Calculated properties

Compound & Symmetry & Case & Method & Remark & Calculated band gap Eg [eV] \\
\hline
Ca5Ag & P4/mmm & (110) surface, 10.7 Å film & hybrid DFT (HSE06) & - & 0.00 \\
AgTaSeS2 & Cmcm & - & hybrid DFT (HSE06) & - & 0.66 \\
ZrCl & P-3m1, No. 164 & - & HSE06+D3(BJ) & - & 0.00 \\
ordered Cd0.25Hg0.75Se0.5Te0.5 & R3m, No. 160 & - & DFT (r2SCAN) & - & 0.00 \\
Ba4Ag2N (010) surface & P21/m, No. 11 & 11.5-Å-thick slab & hybrid DFT (HSE06) & - & 0.00 \\
RbSnCl3 (010) surface & Amm2, No. 38 & 7.6-Å-thick slab & HISS & doubtful: the cells may differ in a second way, such as a distortion that only some of them made, so their differences needn't come from the stated change & 3.96 \\
SrCa5S6 (010) surface & C2/m, No. 12 & 18.1-Å-thick slab & HISS & - & 3.41 \\
ZrPtSi2 & Cmcm & (001) surface, 9.8 Å film & r2SCAN+SOC & - & 0.00 \\